DFT results

Calculations on HfAgPO5 (space group C2/c, monoclinic) with r2SCAN meta-GGA yield an enthalpy of formation of -2.5 eV per atom.